Simulation summary

Cs2CuI8 (P-1, no. 2); HSE06; sizes of the largest moments within atomic spheres (Cu): 0.37 μB
Ag2Te3Zr (P21/m, no. 11); r²SCAN+rVV10; field gradient Vzz (Zr): 3.04 ×10²¹ V/m²; field gradient's asymmetry (Zr): 0.74; quadrupole coupling size (Zr): 12.9 MHz; highest NQR line (Zr): 3.57 MHz